Formula & Symmetry & Theory & Remark & Magnetic moment per atom [μB/atom] \\
\hline
Eu2PCl & No. 166 & r2SCAN+rVV10 & - & 3.5 \\
Ba3Sc4O9 & R-3 & r2SCAN & - & 0.0 \\
NaPrMn2Se4 & No. 74 & r2SCAN & 4f moments left out & 0.0 \\
LiBC (lithium borocarbide) & No. 216 & PBE & - & 0.0 \\
MnMoBr6 & No. 148 & r2SCAN+U+rVV10 & - & 0.9 \\
Ca2LaMg & P4/mmm & r2SCAN & - & 0.1 \\
Fe2CoRh & No. 225 & r2SCAN & - & 2.3 \\
TlF (thallium monofluoride) & No. 87 & r2SCAN+rVV10 & - & 0.0 \\
Pr2Ru2I & No. 194 & r2SCAN & 4f moments left out; the magnetic order is undecided & 0.2 \\
Cr2F9 & No. 1 & r2SCAN+U & the magnetic order is undecided & 0.3 \\
NiH & F-43m & PBE & - & 0.0 \\
ThUOs2B6 & P-6m2 & PBE & - & 0.0 \\
PbBiO4 & No. 123 & r2SCAN & - & 0.0 \\
RhGe3O8 & No. 65 & r2SCAN & - & 0.0 \\
Ac2MnO4 & No. 139 & r2SCAN+rVV10 & - & 0.0 \\
Sr2C2S & No. 12 & r2SCAN & - & 0.0 \\